{"compound": "InGaZnO4 in the amorphous state", "system": "O atom (neighbours Ga at 1.95 Å (which has 3 O), Ga at 1.96 Å (5 O), In at 2.06 Å (4 O); 2.37 Å from the defect) at an O vacancy (charge 0; the missing O was bonded to 2 In, 1 Ga and 1 Zn; nearest metals Ga at 1.4 Å, In at 2.0 Å, Zn at 2.5 Å, In at 2.7 Å and Zn at 3.2 Å)", "method": "HSE06 ΔSCF on r2SCAN geometries", "remark": "not checked against measurements; a learned potential made the glass", "ΔBE(O 1s) relative to the O mean in the defect-free film [eV]": -0.19}